DFT results

crystal & system & functional & q_Hirshfeld(Ba) [e] & Hirshfeld charge on each F atom [e] & Hirshfeld spin on Ba & Hirshfeld spin population ρ_spin of each F \\
\hline
gaseous BaF2⁻ & doublet, anion of: barium difluoride & ωB97X-D3(BJ) & 0.06 & -0.53 & 0.99 & 0.00 \\